Relaxed structures from a DFT study of P on Sb's site at the Sb core of the 90° Shockley partial in GaSb (F-43m)

They can include metastable forms and reference structures, such as a clean host or a free molecule. Learned potentials proposed many of the starting structures, and made any amorphous part.

The defect in the dipole's cell (Ga288PSb287, charge -2), relaxed in r2SCAN:
576
Lattice="21.2393 -21.3152 0.0118 23.7565 21.3152 -0.032 0 0 17.3492" pbc="T T T"
Sb 22.118 -18.212 0.033
Ga 24.591 -17.314 0.024
Sb 16.966 -14.653 0.028
Sb 24.486 -14.657 0.015
Ga 19.473 -13.759 0.027
Ga 26.951 -13.723 0.004
Sb 11.883 -11.111 0.03
Sb 19.44 -11.094 0.017
Ga 14.403 -10.202 0.003
Ga 21.948 -10.209 0.009
Sb 21.98 -7.548 0.006
Ga 24.488 -6.656 -0.003
Ga 31.903 -6.706 -0.005
Ga 9.304 -6.626 0.025
Ga 16.981 -6.648 0.004
Sb 9.214 -3.96 0.028
Sb 17.105 -3.985 -0.005
Sb 24.608 -3.995 -0.008
Sb 39.157 -4.033 0.04
Ga 4.147 -3.107 0.03
Ga 19.656 -3.106 -0.003
Sb 20.014 -0.458 -0.003
Sb 41.267 -0.465 0.045
Sb 38.341 3.033 0.032
Sb 22.857 3.105 -0.01
Sb 15.52 3.239 -0.003
Ga 25.386 4.005 -0.013
Ga 40.826 3.997 0.019
Ga 17.997 4.065 -0.004
Sb 33.101 6.59 0.016
Sb 18.065 6.699 -0.001
Sb 25.504 6.663 -0.008
Ga 28.03 7.538 -0.004
Ga 35.634 7.502 0.012
Ga 20.55 7.576 -0.009
Sb 20.57 10.223 -0.001
Sb 28.065 10.204 -0.001
Ga 15.604 11.071 0.012
Ga 23.06 11.113 -0.007
Ga 30.585 11.085 0.014
Sb 15.568 13.706 0.048
Sb 23.018 13.768 -0.003
Sb 30.557 13.758 0.002
Ga 18.026 14.639 0.008
Ga 25.512 14.655 -0.004
Sb 25.408 17.311 -0.004
Ga 20.369 18.199 0.014
Ga 34.373 -3.045 0.11
Sb 3.78 -0.45 0.113
Ga 1.238 0.444 0.055
Ga 8.604 0.428 0.085
Ga 38.709 0.359 0.142
Ga 33.089 3.897 0.051
Ga 14.949 0.68 0.342
P 34.823 -0.768 0.381
Ga 12.661 0.667 1.343
Sb 13.227 -3.863 2.007
Sb 11.88 3.159 2.025
Sb 30.628 -11.091 2.136
Ga 33.127 -10.266 2.149
Sb 33.114 -7.643 2.145
Ga 28.204 -6.675 2.149
Ga 13.172 -6.553 2.1
Sb 28.3 -4.024 2.148
Ga 30.796 -3.167 2.143
Ga 15.857 -3.045 2.143
Sb 31.137 -0.523 2.071
Sb 23.738 -0.443 2.147
Ga 26.299 0.451 2.086
Sb 26.644 3.1 2.142
Ga 29.221 3.95 2.143
Ga 7.031 4.054 2.127
Ga 14.29 4.155 2.13
Ga 9.417 7.598 2.094
Sb 18.381 -18.207 2.208
Ga 20.865 -17.304 2.202
Sb 20.75 -14.648 2.189
Sb 28.191 -14.621 2.155
Ga 15.654 -13.807 2.198
Ga 23.24 -13.761 2.18
Sb 15.651 -11.115 2.181
Sb 23.198 -11.104 2.173
Ga 10.625 -10.173 2.2
Ga 18.173 -10.211 2.188
Ga 25.687 -10.205 2.169
Sb 25.711 -7.554 2.164
Sb 10.634 -7.472 2.188
Sb 18.211 -7.536 2.19
Ga 20.739 -6.657 2.178
Ga 35.566 -6.715 2.222
Sb 5.456 -3.972 2.207
Sb 20.866 -3.993 2.181
Ga 23.395 -3.092 2.161
Ga 37.963 -3.051 2.206
Ga 7.963 -3.024 2.24
Sb 16.413 -0.429 2.241
Ga 33.698 0.269 2.174
Ga 18.904 0.451 2.196
Ga 42.521 0.452 2.178
Sb 34.334 2.906 2.204
Sb 4.596 3.099 2.182
Sb 19.15 3.108 2.166
Ga 36.963 3.821 2.196
Ga 21.647 4.006 2.162
Sb 36.891 6.541 2.175
Sb 29.302 6.629 2.155
Sb 21.763 6.663 2.161
Sb 14.353 6.765 2.162
Ga 31.851 7.485 2.2
Ga 16.845 7.579 2.167
Ga 24.264 7.562 2.16
Sb 16.849 10.212 2.177
Sb 24.304 10.222 2.164
Sb 31.872 10.185 2.181
Ga 19.325 11.108 2.166
Ga 26.811 11.113 2.165
Sb 19.281 13.753 2.169
Sb 26.786 13.776 2.168
Ga 21.758 14.646 2.167
Ga 29.295 14.677 2.174
Sb 21.647 17.294 2.166
Ga 24.116 18.193 2.163
Sb 23.788 20.852 2.174
Sb 35.543 -4.086 2.253
Sb 37.351 -0.481 2.257
Ga 5.089 0.454 2.265
Sb 7.681 -0.359 2.424
Sb 12.669 -0.379 3.874
Ga 12.078 -2.975 4.23
Ga 29.944 0.409 4.224
Ga 38.878 0.395 4.196
Ga 10.674 4.113 4.224
Sb 10.659 6.742 4.247
Ga 26.959 -13.765 4.338
Sb 19.451 -11.098 4.349
Sb 26.909 -11.118 4.333
Ga 14.392 -10.167 4.338
Ga 21.957 -10.212 4.343
Ga 29.391 -10.242 4.312
Sb 21.991 -7.553 4.338
Sb 29.388 -7.611 4.317
Sb 14.409 -7.47 4.309
Ga 31.886 -6.821 4.313
Ga 24.493 -6.653 4.331
Sb 31.905 -4.21 4.298
Sb 24.614 -3.998 4.324
Sb 39.202 -4.029 4.338
Ga 19.619 -3.083 4.345
Ga 27.122 -3.106 4.313
Sb 27.431 -0.458 4.284
Ga 22.539 0.456 4.348
Sb 30.455 3.036 4.329
Sb 15.438 3.104 4.273
Sb 22.871 3.108 4.325
Sb 8.208 3.229 4.331
Ga 17.923 3.993 4.328
Ga 25.403 4.003 4.312
Ga 40.836 4.002 4.337
Sb 18.035 6.648 4.332
Sb 25.518 6.669 4.321
Ga 20.524 7.544 4.328
Ga 35.634 7.489 4.34
Ga 13.13 7.614 4.329
Ga 28.046 7.553 4.317
Sb 13.121 10.237 4.328
Sb 20.556 10.196 4.329
Sb 28.09 10.228 4.327
Ga 15.612 11.085 4.343
Ga 23.045 11.097 4.334
Ga 30.615 11.134 4.337
Sb 23.007 13.752 4.336
Sb 30.621 13.825 4.335
Ga 18.046 14.644 4.339
Ga 25.498 14.642 4.335
Sb 25.385 17.297 4.335
Ga 20.418 18.201 4.344
Sb 22.126 -18.208 4.371
Ga 24.6 -17.309 4.364
Sb 16.982 -14.652 4.359
Sb 24.482 -14.657 4.35
Ga 19.486 -13.759 4.356
Sb 11.882 -11.121 4.362
Ga 16.954 -6.609 4.356
Ga 9.388 -6.504 4.365
Sb 17.044 -3.935 4.363
Sb 9.413 -3.792 4.368
Ga 4.114 -3.12 4.365
Sb 3.764 -0.459 4.368
Sb 41.401 -0.459 4.374
Sb 19.988 -0.435 4.417
Ga 15.154 0.432 4.389
Ga 1.251 0.452 4.355
Sb 38.353 3.046 4.359
Ga 33.1 3.801 4.394
Sb 33.112 6.527 4.375
Sb 15.587 13.716 4.357
Ga 34.333 -3.272 4.457
Ga 8.792 0.661 4.699
Sb 33.962 -0.663 4.801
Ga 11.075 0.653 5.7
Sb 31.304 -0.638 6.222
Ga 30.78 -3.216 6.439
Sb 37.789 -0.471 6.441
Sb 11.822 3.144 6.372
Ga 9.43 7.581 6.437
Sb 18.372 -18.204 6.547
Ga 20.862 -17.308 6.543
Sb 20.747 -14.649 6.531
Sb 28.19 -14.612 6.523
Ga 15.704 -13.751 6.522
Ga 23.24 -13.764 6.523
Sb 15.674 -11.078 6.503
Sb 23.195 -11.106 6.515
Sb 30.635 -11.097 6.478
Ga 10.625 -10.178 6.527
Ga 18.194 -10.199 6.514
Ga 25.685 -10.21 6.499
Ga 33.121 -10.234 6.508
Sb 25.707 -7.56 6.499
Sb 33.116 -7.61 6.508
Sb 10.633 -7.479 6.53
Sb 18.228 -7.535 6.506
Ga 20.752 -6.656 6.504
Ga 28.203 -6.69 6.487
Ga 13.167 -6.557 6.499
Sb 5.429 -4.008 6.524
Sb 20.877 -3.998 6.497
Sb 28.287 -4.045 6.483
Sb 13.215 -3.863 6.486
Ga 7.922 -3.052 6.517
Ga 23.405 -3.098 6.492
Ga 37.983 -3.136 6.509
Sb 23.758 -0.45 6.498
Ga 26.272 0.47 6.461
Ga 42.599 0.467 6.522
Sb 4.595 3.112 6.525
Sb 19.125 3.099 6.501
Sb 26.631 3.115 6.486
Ga 14.306 4.012 6.458
Ga 21.638 3.993 6.49
Ga 29.192 3.99 6.469
Ga 37.06 3.971 6.522
Ga 7.041 4.067 6.528
Sb 36.953 6.643 6.512
Sb 14.331 6.662 6.476
Sb 21.756 6.655 6.496
Sb 29.29 6.656 6.491
Ga 16.814 7.548 6.496
Ga 24.263 7.547 6.491
Ga 31.838 7.505 6.51
Sb 16.836 10.192 6.509
Sb 24.299 10.207 6.499
Sb 31.867 10.197 6.506
Ga 19.321 11.081 6.497
Ga 26.808 11.092 6.497
Sb 19.289 13.726 6.494
Sb 26.774 13.754 6.501
Ga 21.762 14.642 6.51
Ga 29.281 14.646 6.499
Sb 21.662 17.294 6.512
Ga 24.133 18.201 6.515
Sb 23.877 20.869 6.536
Ga 35.604 -6.769 6.553
Sb 35.58 -4.144 6.595
Ga 15.808 -3.004 6.556
Sb 7.339 -0.435 6.622
Ga 4.857 0.448 6.579
Ga 18.674 0.457 6.577
Sb 34.54 3.023 6.596
Sb 16.071 -0.343 6.737
Ga 35.318 0.448 6.797
Sb 11.072 -0.412 8.209
Ga 30.142 0.428 8.465
Ga 29.413 -10.202 8.646
Sb 14.443 -7.519 8.645
Ga 27.127 -3.093 8.643
Ga 11.709 -3.006 8.558
Sb 27.547 -0.454 8.572
Ga 38.907 0.421 8.624
Ga 22.529 0.46 8.643
Sb 30.483 3.074 8.613
Ga 10.687 4.09 8.56
Sb 10.649 6.717 8.604
Ga 13.133 7.564 8.64
Sb 13.126 10.19 8.644
Sb 22.125 -18.209 8.716
Ga 24.597 -17.31 8.704
Sb 24.491 -14.652 8.692
Sb 16.973 -14.643 8.7
Ga 19.482 -13.754 8.699
Ga 26.956 -13.717 8.679
Sb 11.882 -11.104 8.703
Sb 19.444 -11.09 8.691
Sb 26.922 -11.075 8.672
Ga 14.404 -10.199 8.676
Ga 21.952 -10.206 8.683
Sb 29.431 -7.559 8.656
Sb 21.984 -7.545 8.679
Ga 24.492 -6.653 8.669
Ga 31.923 -6.692 8.67
Ga 9.303 -6.626 8.7
Ga 16.98 -6.646 8.678
Sb 39.205 -4.087 8.663
Sb 9.212 -3.96 8.703
Sb 17.102 -3.984 8.669
Sb 24.614 -3.993 8.663
Sb 31.97 -4.046 8.656
Ga 4.151 -3.11 8.713
Ga 19.653 -3.105 8.669
Sb 20.013 -0.457 8.667
Sb 41.402 -0.463 8.682
Sb 8.27 3.107 8.666
Sb 22.859 3.108 8.662
Sb 38.353 3.055 8.699
Sb 15.519 3.239 8.67
Ga 33.093 3.885 8.705
Ga 25.389 4.006 8.654
Ga 40.847 4.01 8.69
Ga 17.995 4.07 8.668
Sb 33.106 6.583 8.681
Sb 18.062 6.705 8.669
Sb 25.505 6.665 8.664
Ga 28.032 7.537 8.666
Ga 35.633 7.512 8.674
Ga 20.549 7.577 8.666
Sb 20.568 10.224 8.672
Sb 28.065 10.203 8.672
Ga 15.609 11.061 8.685
Ga 23.06 11.11 8.67
Ga 30.589 11.077 8.681
Sb 15.582 13.693 8.717
Sb 23.021 13.763 8.678
Sb 30.558 13.752 8.675
Ga 18.053 14.591 8.664
Ga 25.514 14.651 8.676
Sb 25.412 17.307 8.681
Ga 20.404 18.185 8.679
Ga 34.473 -3.258 8.813
Sb 3.803 -0.451 8.813
Ga 8.6 0.427 8.764
Ga 1.274 0.452 8.773
Ga 14.949 0.679 9.015
Sb 34.999 -0.678 9.265
Ga 12.661 0.665 10.016
Sb 37.583 -0.646 10.648
Sb 13.227 -3.863 10.682
Sb 31.084 -0.494 10.737
Ga 26.277 0.456 10.745
Sb 11.881 3.157 10.699
Sb 28.191 -14.622 10.83
Sb 23.199 -11.102 10.848
Sb 30.626 -11.097 10.811
Ga 33.126 -10.28 10.822
Ga 25.688 -10.203 10.843
Sb 33.112 -7.658 10.821
Sb 25.714 -7.551 10.836
Ga 20.736 -6.658 10.85
Ga 28.208 -6.669 10.821
Ga 13.172 -6.553 10.776
Sb 28.303 -4.014 10.814
Ga 30.802 -3.153 10.829
Ga 23.39 -3.093 10.827
Ga 15.857 -3.044 10.817
Sb 23.724 -0.443 10.814
Sb 19.149 3.11 10.838
Sb 26.641 3.102 10.812
Ga 21.648 4.008 10.835
Ga 29.22 3.951 10.814
Ga 7.033 4.054 10.805
Ga 14.29 4.153 10.804
Sb 29.301 6.629 10.827
Sb 36.883 6.557 10.842
Sb 21.762 6.666 10.836
Sb 14.353 6.763 10.836
Ga 9.418 7.593 10.768
Ga 16.846 7.578 10.843
Ga 24.265 7.56 10.835
Sb 24.303 10.22 10.842
Ga 19.327 11.102 10.846
Ga 26.811 11.109 10.841
Sb 26.787 13.773 10.847
Ga 21.757 14.642 10.848
Ga 29.297 14.672 10.849
Ga 24.115 18.193 10.847
Sb 18.382 -18.2 10.886
Ga 20.871 -17.301 10.882
Sb 20.749 -14.646 10.866
Ga 15.653 -13.805 10.869
Ga 23.241 -13.759 10.856
Sb 15.649 -11.113 10.855
Ga 10.624 -10.172 10.875
Ga 18.172 -10.212 10.861
Sb 10.635 -7.472 10.863
Sb 18.209 -7.537 10.864
Ga 35.588 -6.809 10.928
Sb 5.459 -3.977 10.888
Sb 20.862 -3.994 10.851
Ga 37.997 -3.257 10.851
Ga 7.965 -3.025 10.919
Sb 16.415 -0.428 10.915
Ga 18.906 0.453 10.868
Ga 42.498 0.46 10.882
Sb 34.286 2.994 10.938
Sb 4.599 3.097 10.862
Ga 36.934 3.842 10.854
Ga 31.852 7.48 10.871
Sb 16.849 10.21 10.857
Sb 31.872 10.181 10.852
Sb 19.281 13.746 10.854
Sb 21.645 17.293 10.852
Sb 23.772 20.852 10.874
Sb 35.556 -4.187 11.006
Ga 5.098 0.455 10.961
Sb 7.687 -0.36 11.109
Ga 33.548 0.417 11.174
Sb 12.673 -0.379 12.549
Ga 12.081 -2.975 12.906
Ga 29.876 0.427 12.887
Sb 15.439 3.105 12.948
Ga 10.676 4.11 12.899
Sb 10.658 6.738 12.922
Sb 22.125 -18.21 13.049
Ga 24.6 -17.31 13.041
Sb 16.961 -14.665 13.035
Sb 24.478 -14.66 13.026
Ga 19.472 -13.771 13.032
Ga 26.956 -13.77 13.013
Sb 11.88 -11.121 13.037
Sb 19.441 -11.108 13.024
Sb 26.904 -11.124 13.007
Ga 29.385 -10.252 12.986
Ga 14.39 -10.168 13.014
Ga 21.949 -10.22 13.017
Sb 21.983 -7.56 13.011
Sb 29.376 -7.622 12.99
Sb 14.409 -7.471 12.984
Ga 31.876 -6.846 12.988
Ga 24.486 -6.659 13.002
Ga 16.954 -6.61 13.031
Ga 9.39 -6.506 13.041
Sb 31.875 -4.234 12.976
Sb 24.601 -4.002 12.991
Sb 17.044 -3.936 13.038
Sb 9.417 -3.794 13.044
Ga 4.111 -3.121 13.043
Ga 19.619 -3.083 13.018
Ga 27.105 -3.109 12.977
Sb 27.38 -0.456 12.955
Sb 41.191 -0.467 12.984
Ga 38.592 0.422 13
Ga 22.537 0.455 13.023
Sb 30.438 3.045 13.014
Sb 22.87 3.107 12.999
Sb 38.302 3.078 13.022
Sb 8.211 3.226 13.007
Ga 17.925 3.992 13.003
Ga 25.401 4.002 12.987
Ga 40.825 3.986 13.012
Sb 18.036 6.647 13.008
Sb 25.519 6.667 12.996
Ga 20.524 7.546 13.006
Ga 35.628 7.489 13.022
Ga 13.13 7.607 13.003
Ga 28.046 7.551 12.994
Sb 13.118 10.227 13.004
Sb 20.553 10.2 13.013
Sb 28.091 10.226 13.002
Ga 15.614 11.058 13.035
Ga 23.044 11.097 13.011
Ga 30.616 11.132 13.011
Sb 23.003 13.753 13.019
Sb 30.623 13.823 13.009
Ga 18.039 14.62 13.031
Ga 25.496 14.641 13.013
Sb 25.381 17.297 13.017
Ga 20.388 18.201 13.017
Sb 39.187 -4.052 13.064
Sb 3.748 -0.461 13.053
Sb 19.986 -0.435 13.091
Ga 1.227 0.447 13.053
Ga 15.158 0.432 13.064
Ga 33.071 3.853 13.139
Sb 33.095 6.561 13.074
Sb 15.586 13.684 13.079
Ga 34.289 -3.287 13.163
Ga 8.802 0.66 13.378
Sb 33.788 -0.694 13.61
Ga 11.082 0.654 14.376
Sb 31.158 -0.689 14.897
Sb 11.825 3.145 15.048
Ga 30.726 -3.284 15.126
Ga 14.309 4.013 15.134
Ga 9.428 7.577 15.111
Sb 18.349 -18.214 15.22
Ga 20.847 -17.32 15.213
Sb 20.732 -14.661 15.206
Sb 28.188 -14.615 15.197
Ga 15.687 -13.768 15.203
Ga 23.228 -13.775 15.197
Sb 15.666 -11.09 15.179
Sb 23.184 -11.117 15.189
Sb 30.63 -11.103 15.153
Ga 10.626 -10.18 15.206
Ga 18.187 -10.207 15.19
Ga 25.673 -10.223 15.174
Ga 33.116 -10.245 15.183
Sb 25.69 -7.574 15.173
Sb 33.101 -7.624 15.186
Sb 10.635 -7.48 15.206
Sb 18.225 -7.541 15.18
Ga 20.748 -6.66 15.179
Ga 28.183 -6.711 15.161
Ga 35.574 -6.749 15.249
Ga 13.169 -6.557 15.174
Sb 28.237 -4.069 15.152
Sb 5.432 -4.01 15.197
Sb 20.875 -4.001 15.171
Sb 13.217 -3.864 15.162
Ga 7.925 -3.053 15.191
Ga 23.403 -3.101 15.167
Ga 37.93 -3.134 15.218
Ga 15.81 -3.004 15.231
Sb 23.75 -0.453 15.178
Sb 37.573 -0.49 15.246
Ga 4.863 0.448 15.248
Ga 42.419 0.437 15.191
Ga 26.261 0.47 15.152
Sb 4.597 3.11 15.198
Sb 19.126 3.097 15.177
Sb 26.622 3.114 15.166
Ga 37.01 3.939 15.232
Ga 21.639 3.991 15.166
Ga 29.18 3.989 15.159
Ga 7.042 4.066 15.201
Sb 36.935 6.619 15.191
Sb 14.332 6.662 15.153
Sb 21.757 6.653 15.171
Sb 29.286 6.656 15.173
Ga 16.817 7.539 15.177
Ga 24.264 7.545 15.167
Ga 31.827 7.528 15.207
Sb 16.839 10.181 15.198
Sb 24.3 10.206 15.174
Sb 31.862 10.212 15.189
Ga 19.317 11.09 15.182
Ga 26.808 11.091 15.172
Sb 19.275 13.739 15.197
Sb 26.775 13.753 15.175
Ga 29.282 14.645 15.173
Ga 21.748 14.654 15.184
Sb 21.637 17.31 15.194
Ga 24.111 18.207 15.186
Sb 23.758 20.866 15.187
Sb 35.523 -4.121 15.317
Sb 7.343 -0.437 15.295
Ga 18.677 0.455 15.254
Sb 34.496 2.975 15.311
Sb 16.073 -0.343 15.413
Ga 35.04 0.337 15.687
Sb 11.076 -0.412 16.883
Ga 11.711 -3.006 17.232
Ga 30.145 0.422 17.185
Ga 10.688 4.091 17.235
Sb 26.915 -11.083 17.346
Ga 29.404 -10.211 17.32
Sb 29.415 -7.571 17.33
Sb 14.444 -7.521 17.32
Sb 31.947 -4.072 17.32
Ga 27.122 -3.1 17.329
Sb 27.552 -0.46 17.252
Ga 22.531 0.456 17.328
Sb 8.272 3.107 17.339
Sb 30.482 3.072 17.295
Sb 10.649 6.718 17.279
Ga 13.133 7.567 17.317
Sb 13.123 10.193 17.322
